[HSE06] La2ZnIrO6 (P21/c), (010) surface, 5.7 Å film: electron affinity = 3.63 eV
[r2SCAN+SOC] ω-WB2, substitutional Ga on the B site (site 1 of 3), dopant: Ga, 12.5%: density of states within about 0.4 eV of the Fermi level = 0.354 states/eV per atom
[r2SCAN] intermetallic ZrAu3Al2 (P6_3/mmc), substitutional Pt on the Au site (11-fold site), 1 out of 18: density of states within about 0.4 eV of the Fermi level = 0.396 states/eV per atom
[HSE06] Mo3MnGa2C2 (molybdenum manganese gallium carbide) (P3m1), (11-20) facet, slab thickness = 6.0 Å: net moment = 0.55 μB/atom
[HSE06] Ca2IrPdZn (Imm2), (100) surface, 4.2 Å film (remark: doubtful: it includes the strain energy of another functional's geometry): surface energy = 1.03 J/m2
[r2SCAN] intermetallic IrPt4Pd3(100) surface (I4/mmm), slab thickness = 3.9 Å: mean distance to the nearest neighbour = 2.656 Å, distance between the film's outermost nuclei = 2.931 Å, shortest distance between two atoms = 2.602 Å
[HSE06] MgTe (magnesium telluride) (Fm-3m): median energy of the optical transitions = 5.146 eV
[r2SCAN] Hf2Ta2AlC3 (hafnium tantalum aluminum carbide) (P6_3/mmc), substitutional Zr on the Hf site, dopant: Zr, 6.25%: lattice constant a = 3.191 Å, lattice constant c = 24.43 Å, mean distance from the doped site to its 6 nearest neighbours = 2.317 Å, change in volume per atom = 0.160 %